{"formula": "Sr₄Ag₃LiAs₄", "sg": "I4̄2m", "xc": "hybrid DFT (HSE06)", "mixing energy relative to LiSrAs and AgSrAs in the P4/nmm structure [meV atom⁻¹]": -6.365}
{"formula": "Sr₄AgLi₃As₄", "sg": "I4̄2m", "xc": "DFT (r2SCAN)", "mixing energy relative to LiSrAs and AgSrAs in the P4/nmm structure [meV atom⁻¹]": -6.428}